## Rb3AuAt2 (space group Immm)
r2SCAN+rVV10 results
Bader partial charge averaged over Rb sites: 0.80 e
Bader partial charge averaged over Au sites: -0.81 e
Bader partial charge averaged over At sites: -0.79 e

## Ta4Nb3Co6 (space group R-3m)
r2SCAN results
Bader partial charge averaged over Ta sites: 0.71 e
Bader partial charge averaged over Nb sites: 0.60 e
Bader partial charge averaged over Co sites: -0.77 e

## CaPu2F11 (space group Ibam)
r2SCAN+U results
Bader partial charge averaged over Ca sites: 1.74 e
Bader partial charge averaged over Pu sites: 2.92 e
Bader partial charge averaged over F sites: -0.69 e

## silver arsenide (space group Pm-3m)
r2SCAN results
Bader partial charge averaged over Ag sites: 0.11 e
Bader partial charge averaged over As sites: -0.32 e

## AgAu3Zn (space group P-1)
r2SCAN results
Bader partial charge averaged over Ag sites: 0.22 e
Bader partial charge averaged over Au sites: -0.29 e
Bader partial charge averaged over Zn sites: 0.66 e

## Hf2Ti4TaNb2 (space group P-1)
r2SCAN results
Bader partial charge averaged over Hf sites: 0.59 e
Bader partial charge averaged over Ti sites: 0.59 e
Bader partial charge averaged over Ta sites: -1.42 e
Bader partial charge averaged over Nb sites: -1.07 e

## diyttrium carbide (space group P-3m1)
r2SCAN+rVV10 results
Bader partial charge averaged over Y sites: 1.24 e
Bader partial charge averaged over C sites: -2.38 e

## Zr2Rh3In2 (space group R-3m)
r2SCAN results
Bader partial charge averaged over Zr sites: 1.67 e
Bader partial charge averaged over Rh sites: -1.27 e
Bader partial charge averaged over In sites: 0.25 e

## La2GaGe3 (space group Fmmm)
r2SCAN results
Bader partial charge averaged over La sites: 1.45 e
Bader partial charge averaged over Ga sites: -0.42 e
Bader partial charge averaged over Ge sites: -0.82 e

## Ba6MgZn (space group I4/mmm)
r2SCAN results
Bader partial charge averaged over Ba sites: 0.44 e
Bader partial charge averaged over Mg sites: -1.21 e
Bader partial charge averaged over Zn sites: -1.42 e

## SrMg3GeN4 (space group I4_1/a)
r2SCAN results
Bader partial charge averaged over Sr sites: 1.50 e
Bader partial charge averaged over Mg sites: 1.68 e
Bader partial charge averaged over Ge sites: 1.92 e
Bader partial charge averaged over N sites: -2.12 e

## SrPtNpO6 (space group P-31c)
r2SCAN results
Bader partial charge averaged over Sr sites: 1.70 e
Bader partial charge averaged over Pt sites: 1.61 e
Bader partial charge averaged over Np sites: 2.77 e
Bader partial charge averaged over O sites: -1.01 e

## CsRbTl2F4 (space group P2/m)
r2SCAN results
Bader partial charge averaged over Cs sites: 0.88 e
Bader partial charge averaged over Rb sites: 0.89 e
Bader partial charge averaged over Tl sites: 0.82 e
Bader partial charge averaged over F sites: -0.85 e

## LaRuRhSi2 (space group I-4m2)
r2SCAN results
Bader partial charge averaged over La sites: 1.59 e
Bader partial charge averaged over Ru sites: -0.95 e
Bader partial charge averaged over Rh sites: -1.05 e
Bader partial charge averaged over Si sites: 0.20 e

## GdO2 (space group C2/m)
r2SCAN results
Bader partial charge averaged over Gd sites: 2.16 e
Bader partial charge averaged over O sites: -1.08 e

## Ba2Pd2Sn (space group C2/c)
r2SCAN results
Bader partial charge averaged over Ba sites: 1.17 e
Bader partial charge averaged over Pd sites: -0.92 e
Bader partial charge averaged over Sn sites: -0.49 e